First-principles data

PBE+D3(BJ) run on MoReS3Se (Pm, monoclinic), Cl(S) center (site 3 of 6), x_Cl = 8.33% finished: mean distance from the doped site to its 3 nearest neighbours = 2.680 Å
DFT-PBE run on β-Si3N4 (P63/m), (0001) surface, 5.9 Å film finished: electron affinity = 3.91 eV; vs experiment: Si3N4 (amorphous): electron affinity 2.1 eV
DFT-PBEsol run on W2MoSi6 (Fmmm), (100) surface, 4.5 Å film finished: work function = 4.60 eV
DFT-PBEsol run on rock-salt yttrium monosulphide, (001) face, 10.9 Å thin film finished: surface energy = 0.75 J/m²